| Compound | Symmetry | Method | Remark | Result |
|---|---|---|---|---|
| Ti3AlC2 | P63/mmc, no. 194 | RPBE + Boltzmann transport | the same calculation in r2SCAN missed its lab check | a-axis electron mean free path at 295 K, ρλ/ρph 11.3 nm; c-axis electron mean free path at 295 K, ρλ/ρph 9.31 nm; current-weighted electron mean free path along the a axis at 295 K 12.1 nm; current-weighted electron MFP along c at 295 K 9.91 nm |
| MgPd5P | P4/mmm, no. 123 | r2SCAN + spin-orbit coupling + Boltzmann transport | the same calculation in r2SCAN missed its lab check | a-axis electron mean free path at 295 K, ρλ/ρph 17.0 nm; c-axis electron mean free path at 295 K, ρλ/ρph 15.9 nm; current-weighted electron mean free path along the a axis at 295 K 18.8 nm; current-weighted electron MFP along c at 295 K 17.0 nm |
| CaPt5 | P6/mmm, no. 191 | r2SCAN + spin-orbit coupling + Boltzmann transport | the same calculation in r2SCAN missed its lab check | a-axis electron mean free path at 295 K, ρλ/ρph 5.96 nm; c-axis electron mean free path at 295 K, ρλ/ρph 5.80 nm; current-weighted electron mean free path along the a axis at 295 K 6.67 nm; current-weighted electron MFP along c at 295 K 6.22 nm |
| ZrIr | Cmcm, no. 63 | r2SCAN + Boltzmann transport | this method missed its lab check | a-axis electron mean free path at 295 K, ρλ/ρph 13.2 nm; electron mean free path λ along b at 295 K, from the ρλ product and the phonon-limited resistivity 11.2 nm; c-axis electron mean free path at 295 K, ρλ/ρph 14.3 nm; current-weighted electron mean free path along the a axis at 295 K 13.8 nm; current-weighted electron MFP along b at 295 K 12.9 nm; current-weighted electron MFP along c at 295 K 15.6 nm |
| ThCr2Si2-type ScCo2Si2 | - | r2SCAN + Boltzmann transport | this method missed its lab check | a-axis electron mean free path at 295 K, ρλ/ρph 9.50 nm; c-axis electron mean free path at 295 K, ρλ/ρph 11.6 nm; current-weighted electron mean free path along the a axis at 295 K 10.8 nm; current-weighted electron MFP along c at 295 K 11.9 nm |
| LiIrIn2 | Fm-3m, no. 225 | RPBE + Boltzmann transport | the same calculation in r2SCAN missed its lab check | electron mean free path λ at 295 K, from the ρλ product and the phonon-limited resistivity 9.43 nm; current-weighted electron mean free path at 295 K 10.2 nm |
| Mo3B2 | P4/mbm, no. 127 | r2SCAN + Boltzmann transport | this method missed its lab check | a-axis electron mean free path at 295 K, ρλ/ρph 4.31 nm; c-axis electron mean free path at 295 K, ρλ/ρph 3.79 nm; current-weighted electron mean free path along the a axis at 295 K 4.79 nm; current-weighted electron MFP along c at 295 K 4.33 nm |
| Mo2CoB2 | Immm, no. 71 | PBEsol + Boltzmann transport | the same calculation in r2SCAN missed its lab check | a-axis electron mean free path at 295 K, ρλ/ρph 5.46 nm; electron mean free path λ along b at 295 K, from the ρλ product and the phonon-limited resistivity 5.82 nm; c-axis electron mean free path at 295 K, ρλ/ρph 5.59 nm; current-weighted electron mean free path along the a axis at 295 K 5.80 nm; current-weighted electron MFP along b at 295 K 6.33 nm; current-weighted electron MFP along c at 295 K 5.99 nm |
| Li2PdGa | F-43m, no. 216 | r2SCAN + spin-orbit coupling + Boltzmann transport | the same calculation in r2SCAN missed its lab check | electron mean free path λ at 295 K, from the ρλ product and the phonon-limited resistivity 9.48 nm; current-weighted electron mean free path at 295 K 10.0 nm |
| Heusler ScCu2In | Fm-3m | r2SCAN + spin-orbit coupling + Boltzmann transport | the same calculation in r2SCAN missed its lab check | electron mean free path λ at 295 K, from the ρλ product and the phonon-limited resistivity 9.55 nm; current-weighted electron mean free path at 295 K 10.3 nm |
| bcc Li | - | RPBE + Boltzmann transport | - | electron mean free path λ at 295 K, from the ρλ product and the phonon-limited resistivity 9.42 nm; current-weighted electron mean free path at 295 K 12.0 nm |
| C11b MoSi2 | - | PBEsol + Boltzmann transport | the same calculation in r2SCAN missed its lab check | a-axis electron mean free path at 295 K, ρλ/ρph 33.3 nm; c-axis electron mean free path at 295 K, ρλ/ρph 33.9 nm; current-weighted electron mean free path along the a axis at 295 K 35.8 nm; current-weighted electron MFP along c at 295 K 34.9 nm |
| D022 NbPd3 | - | r2SCAN + Boltzmann transport | this method missed its lab check | a-axis electron mean free path at 295 K, ρλ/ρph 10.4 nm; c-axis electron mean free path at 295 K, ρλ/ρph 9.84 nm; current-weighted electron mean free path along the a axis at 295 K 12.2 nm; current-weighted electron MFP along c at 295 K 12.2 nm |
| β-LiAl | - | PBEsol + Boltzmann transport | the same calculation in r2SCAN missed its lab check | electron mean free path λ at 295 K, from the ρλ product and the phonon-limited resistivity 9.12 nm; current-weighted electron mean free path at 295 K 11.7 nm |
| epsilon-Ti2N | P42/mnm, no. 136 | r2SCAN + Boltzmann transport | this method missed its lab check | a-axis electron mean free path at 295 K, ρλ/ρph 5.50 nm; c-axis electron mean free path at 295 K, ρλ/ρph 5.69 nm; current-weighted electron mean free path along the a axis at 295 K 5.89 nm; current-weighted electron MFP along c at 295 K 6.06 nm |
| Cu2Sb | P4/nmm | PBEsol + Boltzmann transport | the same calculation in r2SCAN missed its lab check | a-axis electron mean free path at 295 K, ρλ/ρph 12.4 nm; c-axis electron mean free path at 295 K, ρλ/ρph 12.5 nm; current-weighted electron mean free path along the a axis at 295 K 13.0 nm; current-weighted electron MFP along c at 295 K 13.1 nm |
| RhBe | Pm-3m | r2SCAN + spin-orbit coupling + Boltzmann transport | the same calculation in r2SCAN missed its lab check | electron mean free path λ at 295 K, from the ρλ product and the phonon-limited resistivity 8.37 nm; current-weighted electron mean free path at 295 K 9.14 nm |
| Li2MgIn | Fm-3m, no. 225 | RPBE + Boltzmann transport | the same calculation in r2SCAN missed its lab check | electron mean free path λ at 295 K, from the ρλ product and the phonon-limited resistivity 11.4 nm; current-weighted electron mean free path at 295 K 12.0 nm |
| Ti2Rh | I4/mmm, no. 139 | PBEsol + Boltzmann transport | the same calculation in r2SCAN missed its lab check | a-axis electron mean free path at 295 K, ρλ/ρph 15.3 nm; c-axis electron mean free path at 295 K, ρλ/ρph 14.1 nm; current-weighted electron mean free path along the a axis at 295 K 15.9 nm; current-weighted electron MFP along c at 295 K 15.4 nm |
| rock salt TiN | Fm-3m, no. 225 | PBEsol + Boltzmann transport | the same calculation in r2SCAN missed its lab check; the mean free path is too short for Boltzmann transport to be reliable | electron mean free path λ at 295 K, from the ρλ product and the phonon-limited resistivity 4.33 nm; current-weighted electron mean free path at 295 K 4.50 nm |
| LaPd2Si2 | I4/mmm | r2SCAN + Boltzmann transport | this method missed its lab check | a-axis electron mean free path at 295 K, ρλ/ρph 6.15 nm; c-axis electron mean free path at 295 K, ρλ/ρph 8.14 nm; current-weighted electron mean free path along the a axis at 295 K 7.26 nm; current-weighted electron MFP along c at 295 K 8.86 nm |
| B2 ScAl | Pm-3m, no. 221 | RPBE + Boltzmann transport | the same calculation in r2SCAN missed its lab check | electron mean free path λ at 295 K, from the ρλ product and the phonon-limited resistivity 11.6 nm; current-weighted electron mean free path at 295 K 12.0 nm |
| Sc3MgRu2 | P4/mmm, no. 123 | r2SCAN + spin-orbit coupling + Boltzmann transport | the same calculation in r2SCAN missed its lab check | a-axis electron mean free path at 295 K, ρλ/ρph 9.87 nm; c-axis electron mean free path at 295 K, ρλ/ρph 10.6 nm; current-weighted electron mean free path along the a axis at 295 K 11.1 nm; current-weighted electron MFP along c at 295 K 11.5 nm |
| NaCl-type SnP | - | r2SCAN + spin-orbit coupling + Boltzmann transport | the same calculation in r2SCAN missed its lab check | electron mean free path λ at 295 K, from the ρλ product and the phonon-limited resistivity 9.86 nm; current-weighted electron mean free path at 295 K 10.3 nm |
| Heusler Cu2ScAl | - | r2SCAN + Boltzmann transport | this method missed its lab check | electron mean free path λ at 295 K, from the ρλ product and the phonon-limited resistivity 9.34 nm; current-weighted electron mean free path at 295 K 10.4 nm |
| LiNi2Si | Fm-3m, no. 225 | RPBE + Boltzmann transport | the same calculation in r2SCAN missed its lab check | electron mean free path λ at 295 K, from the ρλ product and the phonon-limited resistivity 9.51 nm; current-weighted electron mean free path at 295 K 12.8 nm |
| D022 TaNi3 | I4/mmm, no. 139 | r2SCAN + Boltzmann transport | this method missed its lab check | a-axis electron mean free path at 295 K, ρλ/ρph 14.7 nm; c-axis electron mean free path at 295 K, ρλ/ρph 12.8 nm; current-weighted electron mean free path along the a axis at 295 K 15.2 nm; current-weighted electron MFP along c at 295 K 14.1 nm |
| LuOs2Si2 | I4/mmm, no. 139 | r2SCAN + spin-orbit coupling + Boltzmann transport | the same calculation in r2SCAN missed its lab check | a-axis electron mean free path at 295 K, ρλ/ρph 5.18 nm; c-axis electron mean free path at 295 K, ρλ/ρph 4.66 nm; current-weighted electron mean free path along the a axis at 295 K 5.73 nm; current-weighted electron MFP along c at 295 K 4.96 nm |
| LiPtGa2 | Fm-3m, no. 225 | PBEsol + Boltzmann transport | the same calculation in r2SCAN missed its lab check | electron mean free path λ at 295 K, from the ρλ product and the phonon-limited resistivity 11.4 nm; current-weighted electron mean free path at 295 K 12.0 nm |
| L10 PtCd | - | PBEsol + Boltzmann transport | the same calculation in r2SCAN missed its lab check | a-axis electron mean free path at 295 K, ρλ/ρph 28.6 nm; c-axis electron mean free path at 295 K, ρλ/ρph 35.1 nm; current-weighted electron mean free path along the a axis at 295 K 31.4 nm; current-weighted electron MFP along c at 295 K 36.6 nm |
| Nb2SnC MAX phase | P63/mmc, no. 194 | r2SCAN + spin-orbit coupling + Boltzmann transport | the same calculation in r2SCAN missed its lab check | a-axis electron mean free path at 295 K, ρλ/ρph 6.85 nm; c-axis electron mean free path at 295 K, ρλ/ρph 5.82 nm; current-weighted electron mean free path along the a axis at 295 K 7.24 nm; current-weighted electron MFP along c at 295 K 6.35 nm |
| Au3Cd | Pm-3m | r2SCAN + spin-orbit coupling + Boltzmann transport | the same calculation in r2SCAN missed its lab check | electron mean free path λ at 295 K, from the ρλ product and the phonon-limited resistivity 11.9 nm; current-weighted electron mean free path at 295 K 12.4 nm |